palladium zinc silicide Pd₂ZnSi in Fm3̄m, (221)-oriented surface | DFT-r2SCAN | surface energy 1.1 J/m^2
CuTcO4 in Fd-3m, (111) surface | r²SCAN+U+rVV10 | surface energy 0.3 J/m^2
B₄As₃P(230) surface in Pmn2₁ | DFT-r2SCAN | surface energy 1.4 J/m^2
Ta-Co-Ni compound TaCoNi₂ in Cmcm, (041)-oriented surface | DFT-r2SCAN | surface energy 2.8 J/m^2
HfGe₈Si₃Se₂₄(1̄11) surface in P1 | r²SCAN+rVV10 | surface energy 0.5 J/m^2
barium aluminum sulfide Ba₃Al₁₂S₂₀ in Pmn2₁, (130)-oriented surface | DFT-r2SCAN | surface energy 0.6 J/m^2
thorium hafnium tantalum nitride ThHfTa₂N₆ in Pmc2₁, (010)-oriented surface | DFT-r2SCAN | surface energy 1.3 J/m^2
titanium vanadium oxide TiVO₃ in R3c, (101̄4)-oriented surface | r²SCAN+U | surface energy 1.6 J/m^2
Zn4Po3Se in I-42m, (001) surface | DFT-r2SCAN | surface energy 0.4 J/m^2
Ti4Os2O in Fd-3m, (110) surface | DFT-r2SCAN | surface energy 2.3 J/m^2
CsScWO3F4 in P1, (001) surface | r²SCAN+rVV10 | surface energy 0.2 J/m^2
sodium scandium hafnium nitride NaSc₆Hf₇N₁₄ in R3̄, (31̄2̄4)-oriented surface | DFT-r2SCAN | surface energy 1.5 J/m^2